r²SCAN+rVV10 predicts that TlAlF4 (P4/mmm) has a magnetic moment of 0.0 μB per atom. r²SCAN predicts that ordered Zr0.5Ti0.5O2 (Pc) has a volume of 11 Å³ per atom. r²SCAN gives Hf3AsSe3 (P63/m) a spin polarisation of the current, negative for the minority spin of 0.0 %, a lowest plasma frequency of any direction of 1.47 eV, a highest plasma frequency of any direction of 2.64 eV, a resistivity times mean free path of 37.9 10⁻¹⁶ Ω m², a resistivity times mean free path, along the best axis of 20.1 10⁻¹⁶ Ω m² and a resistivity times mean free path, along the worst axis of 68.3 10⁻¹⁶ Ω m². HSE gives BiOAt (P4/nmm) a calculated least direct gap of 2.00 eV.